Computed values

an unsupported (110) nanosheet comprising 4 cationic layers of t-ZrO₂ (P42/nmc) (indexing cell: 3.6 × 3.6 × 5.2 Å, adsorbates: none, symmetry: constrained) was studied in LDA on r²SCAN+rVV10 geometries (remark: not checked against measurements; keeps its phase only while its symmetry is held), where its surface energy (mean of both faces) equals 2.35 J/m2, its energy relative to the bulk monoclinic (P21/c) phase equals 1024.3 meV per cation and its magnitude of the difference between its faces' vacuum levels equals 0.00 eV. Within r²SCAN on r²SCAN+rVV10 geometries, a free-standing (100) film of 6 cation layers cut from brookite (Pbca) TiO2 (indexed on a 9.2 × 5.4 × 5.1 Å cell, at +2% biaxial strain, bare) (remark: not checked against measurements) is found to have a surface energy (mean of both faces, relative to the equally strained crystal) of 0.99 J/m2 and a magnitude of the difference between its faces' vacuum levels of 0.00 eV. a substrate-free Hf₀.₅Zr₀.₅O₂ film with a thickness of 8 cation layers, cut parallel to the (110) plane of the polar Pca21 crystal (P ∥ c, alternating Hf/Zr planes, ε_biaxial = -3%, clean) was studied in PBEsol on r²SCAN+rVV10 geometries (remark: not checked against measurements; it may have no barrier to the lower form; only metastable), where its surface energy (mean of both faces, relative to the equally strained crystal) equals 1.75 J/m2, its energy relative to the bulk monoclinic (P21/c) phase without strain equals 607.1 meV per cation and its magnitude of the difference between its faces' vacuum levels equals 0.01 eV. Within LDA on r²SCAN+rVV10 geometries, a free-standing (010) film of 6 cation layers cut from antipolar orthorhombic (Pbca) HfO2 (indexed on a 10.0 × 5.2 × 5.0 Å cell, with 5 H2O taken up on each face per 50 Å² cell) (remark: the same calculation in r2SCAN+rVV10 missed its lab check) is found to have a surface energy (mean of both faces, relative to the crystal and free H2O at 0 K) of -0.72 J/m2 and an energy change from the bare film (per H2O taken up, negative if favorable) of -1.732 eV. a free-standing θ-Al₂O₃(100) slab (C2/m) with 6 cation layers (indices based on a 11.8 × 2.9 × 5.6 Å unit cell, 2×1 supercell, coverage of 5 H₂O per 33 Å² on each side) was studied in r²SCAN on r²SCAN+rVV10 geometries (remark: the same calculation in r2SCAN+rVV10 missed its lab check), where its surface energy (mean of both faces, relative to the crystal and free H2O at 0 K) equals -0.98 J/m2 and its energy change from the bare film (per H2O taken up, negative if favorable) equals -0.721 eV. Within RPBE on rescaled PBEsol geometries, the crystal surface cut parallel to the (3 3 1̄) plane of cubic Cu (No. 225) (off-cut from (110), not reconstructed) (remark: not checked against measurements) is found to have a surface energy of 1.27 J/m2. Within optB88-vdW//rev-vdW-DF2, the (131) surface plane of orthorhombic ZrSi₂ (No. 63) (outer planes as cut: Zr/Si/Si/Zr at depths of 0.0/0.1/1.9/2.0 Å, axes: 3.7 × 14.8 × 3.7 Å) (remark: not checked against measurements) is found to have a surface energy (at mid-range chemical potentials) of 2.23 J/m2. an unsupported (110) slab of rutile GeO₂ (space group P42/mnm) containing 2 cation layers (pristine surface) was studied in r²SCAN on r²SCAN+rVV10 geometries (remark: not checked against measurements), where its surface energy (mean of both faces) equals 0.96 J/m2, its energy relative to the bulk rutile (P42/mnm) phase equals 535.6 meV per cation and its magnitude of the difference between its faces' vacuum levels equals 0.00 eV. The (335) surface of Rh (Fm-3m) (unreconstructed, vicinal to (111)) was studied in LDA on rescaled PBEsol geometries (remark: not checked against measurements), where its surface energy equals 2.95 J/m2.